LAK on r²SCAN geometries predicts that a Zn atom (with a share of the trapped electrons; neighbours O at 1.85, 1.88 and 1.95 Å; nearest metal In at 2.89 Å; 3.29 Å from the defect) at an O vacancy (charge 0; the missing O was bonded to 2 Ga and 1 Zn; nearest metals In at 2.1 Å, Zn at 2.1 Å, Ga at 2.2 Å, Ga at 2.9 Å and In at 3.2 Å) in amorphous InGaZnO$_4$ (remark: such values missed their lab check; a learned potential made the glass) has a quadrupole coupling C_Q of ⁶⁷Zn of 50.9 MHz and a field-gradient asymmetry η of 0.49.